DFT results

r²SCAN run on hcp nickel in P63/mmc finished: magnetic moment = 0.72 μB per atom [experimental value: Ni (Fm-3m): saturation moment per atom 0.6 μB (bulk)]
AM05 run on α-Sr2VO4 in I4/mmm, (001) facet, 18.8 Å film finished: magnetic moment = 0.11 μB per atom
PBE run on Co2NiAl in I4/mmm, (100) facet, 5.3 Å film finished: magnetic moment = 0.80 μB per atom
PBE run on HfVO4 in Pmc21 finished: magnetic moment = 0.17 μB per atom
LDA run on CdCl2-type nickelous iodide in R-3m, freestanding sheet, 2 layers (remark: not the ground state) finished: magnetic moment = 0.67 μB per atom
LDA run on MnP (manganese monophosphide) in Pnma, (100) facet, 7.7 Å film finished: magnetic moment = 0.96 μB per atom
PBEsol run on NiNbO4 in P2/c, (001) facet, 9.9 Å film finished: magnetic moment = 0.17 μB per atom
PBEsol run on C38-type manganese aluminum germanide, (100) facet, 3.8 Å film finished: magnetic moment = 0.97 μB per atom
PBEsol run on Cr2AlAs in P21, (100) facet, 14.0 Å film finished: magnetic moment = 0.26 μB per atom
PBEsol run on Hf3VO8 in C2/m finished: magnetic moment = 0.08 μB per atom
r2SCAN+rVV10 run on MnP2SnS6 in C2 finished: magnetic moment = 0.50 μB per atom
optB86b-vdW run on CoAl (cobalt monoaluminide), (001)-oriented film, about 12 Å thick (on the ordered crystal's own axes), with Ag for the outermost Al finished: magnetic moment = 0.33 μB per atom